{"formula": "α-cristobalite SiO2(101) with 4.9 single silanols per nm²", "case": "C atom (in a molecule with no bond to the surface; bonded to O and 2 C) of intact adsorbed acetone, coverage 0.61 per nm²", "xc": "r2SCAN ΔSCF on r2SCAN+rVV10 geometries", "remark": "not checked against measurements; less sure, as electrons probably drifted into a level that the hole pulls down", "core-level C 1s binding-energy shift (relative to C bonded to O and 2 C in gaseous acetone) [eV]": 0.41, "final-state (screening) part of the C 1s shift (relative to C bonded to O and 2 C in gaseous acetone) [eV]": -0.98}